α-cristobalite SiO2(101) at a hydroxyl coverage of 4.9 nm⁻² (one OH per silanol Si), reaction O-ZrI3* + H2O → O-ZrI2(OH)* + HI (co-reactant's ligand exchange; following O-H* + ZrI4 → O-ZrI3* + HI; the grafted Zr is bonded to one O and one OH of the surface), 1.63 nm² cell | RPBE//r2SCAN+rVV10 (remark: r2SCAN+rVV10 missed its lab check on barriers) | activation energy from the adsorbed state: 1.29 eV | ΔE‡ relative to separated reactants: 0.55 eV | transition-state energy relative to the adsorbed products: 0.70 eV | overall activation energy (maximum energy increase from any state to any later state, including desorption): 1.29 eV